ordered MgP0.5Sb1.5 (space group No. 36); r²SCAN; lowest zone-center optical phonon frequency (negative if imaginary) 25.20 cm^-1
ScZn2SbSO5 (space group No. 1); MACE-MPA-0 (machine-learned potential); G_VRH 58.29 GPa; E_Hill 153.4 GPa; highest Γ-point phonon frequency of the simulation cell 628.9 cm^-1; alloy formation enthalpy from the R3 parent compounds ScZn2SbO6 and ScZn2SbS6 42.65 meV/atom; ν_VRH 0.316; longitudinal sound velocity v_l (polycrystalline) 6.390 km s⁻¹
Sn4S3Se3Te2 (space group No. 156); r2SCAN+rVV10; c33 28.13 GPa; c44 10.52 GPa; ν_VRH 0.269
TaRh (space group No. 129); PBEsol; DOS near E_F (about ±0.2 eV) 0.824 states/eV per atom; mean magnitude of the group velocity on the Fermi surface 3.458 10⁵ m/s; orientationally averaged unscreened plasma frequency 5.656 eV; intraband plasma energy for polarisation parallel to the basal plane 6.364 eV; ω_p ∥ c 3.869 eV; (ρλ)_avg over directions 7.894 10⁻¹⁶ Ω m²